First-principles data

1. diamond cubic elemental silicon, O–C defect pair (O_i–C_i), charge +1, spin 1/2, about Cs symmetry, nucleus: Si with 1 O at 1.77 Å, 1 C at 1.82 Å and 3 Si at 2.32 to 2.59 Å, 1.82 Å from the atom with the most spin, mean of 2 alike: DD-PBE0 on HSE06 geometries (remark: sensitive to the k-mesh; rough, as it's sensitive to the k-mesh; the isotropic part lacks core polarization) isotropic part of the ²⁹Si hyperfine tensor 29.4 MHz, anisotropic ²⁹Si hyperfine constant b (A∥ = a + 2b) 0.45 MHz
2. 3C-carborundum, vacancy–O defect pair (Vac_Si–O_C), 3C polytype, charge -1, spin 1/2, about Cs symmetry, nucleus: Si with 4 C at 1.83 to 1.91 Å, 1.83 Å from the atom with the most spin, mean of 2 alike: PBEsol on HSE06 geometries (remark: not a gapped ground state in this method; the isotropic part lacks core polarization) isotropic part of the ²⁹Si hyperfine tensor 20.5 MHz, anisotropic ²⁹Si hyperfine constant b (A∥ = a + 2b) 0.45 MHz